At the PBEsol level, the Zr2CoGe2 (010) surface (C2/m) (5.9 Å film) shows a surface energy σ of 2.3 J m⁻².
At the PBEsol level, Sr5Si4 (C2/m) shows an incompressibility of 38 GPa.
At the MS1 level, a neutral Ge vacancy in CrGeO4 (I41md) (36-atom cell) shows an electronic DOS in a window of about ±0.4 eV centered on the Fermi energy of 0.130 states/eV per atom, a spin polarization P close to the Fermi level of 94.52 %, a total spin moment ms of the cell of 8 μB and a maximum site-projected spin moment of 2.162 μB.
At the r²SCAN level, Zr2Ta2WC5 (C2/m) shows a cell parameter a of 10.62 Å, a cell length b of 3.201 Å, a lattice parameter c of 7.852 Å, a density of 11.26 g cm⁻³, an avg. NN distance rNN of 2.233 Å and a conventional unit cell angle β of 119.5 deg.
At the LDA level, NbAg2 (P6/mmm) shows an electronic DOS in a window of about ±0.4 eV centered on the Fermi energy of 0.437 states/eV per atom.
According to r2SCAN+SOC, Ba5CaMg4 (P4/mmm) has an electronic DOS in a window of about ±0.2 eV centered on the Fermi energy of 1.033 states/eV per atom.
According to r²SCAN, the FeAu4 (001) surface (I4/mmm) (9.9 Å film) has an electronic DOS in a window of about ±0.2 eV centered on the Fermi energy of 0.412 states/eV per atom, a spin polarization P close to the Fermi level of -37.90 % and a maximum site-projected spin moment of 3.314 μB.
According to r²SCAN, Na substituting for Hf in HfZrV4 (F-43m) (1 in 4) has an energy of substitution of 2.1 eV.